With r2SCAN, we obtain for Mn2TiGe in Fm-3m a volume of 14 Å³/atom.
With r2SCAN+rVV10, we obtain for Cu₃SnO₅ in P6₃/mmc an energy of formation of -0.9 eV/atom.
Calculations on GaCrGeS₅ in P3m1 with r2SCAN+rVV10 yield a volume of 19 Å³/atom.
With r2SCAN+U, we obtain for Mg₂Zn₂NiO₅ in R3̄m a shear modulus of 96 GPa and a Young's modulus of 246 GPa.
With HSE06, we obtain for CsZr₃F₁₃ in P6₃mc a computed least direct gap of 7.97 eV.
Calculations on Zn₂MnSnO₆ in P222₁ with r2SCAN+U+rVV10 yield a net moment of 0.0 μB/atom.
With G0W0@r2SCAN, we obtain for ScPtSi in Pnma (start: r²SCAN) a quasiparticle weight Z at the Fermi level by G0W0 from r2SCAN of 0.70, a narrowing of the bands at the Fermi level by G0W0 from r2SCAN of -8 % and an occupied bandwidth by G0W0 from r2SCAN of 6.95 eV.
With r2SCAN+U, we obtain for Ni₃Fe₂SnO₈ in P2/m a density of 5.76 g/cm³.
With r2SCAN, we obtain for the (1 0 1) K₅Ag₈TbF₃₂ surface in P422 (remark: perhaps lowered by a distortion) a surface energy of 0.3 J/m2.
Calculations on LaTi₃O₆ in P2₁/c with r2SCAN+U yield a largest atomic moment of 0.68 μB, a magnetisation of 0.00 T and a lead of parallel spins over the best other order of -42 meV per magnetic atom.
With r2SCAN+U, we obtain for Zn₃FeO₄ in Pmc2₁ a volume of 12 Å³/atom.
With r2SCAN, we obtain for Ca₃Hf₂Ge in P2₁/m an energy of formation of -0.3 eV/atom.
Calculations on Y₃S₅ in P2 with r2SCAN+rVV10 yield an energy of formation of -2.2 eV/atom.
With r2SCAN+rVV10, we obtain for CsRbPa₂Te₆ in Fm3̄m a shear modulus of 20 GPa and a Young's modulus of 53 GPa.
Calculations on the (1 0 1) ZrNb₃Mn₈ surface in Cm with r2SCAN yield a surface energy of 2.3 J/m2.
Calculations on GdGaO₂ in P2₁/m with r2SCAN (remark: the magnetic order is undecided) yield a net moment of 0.0 μB/atom.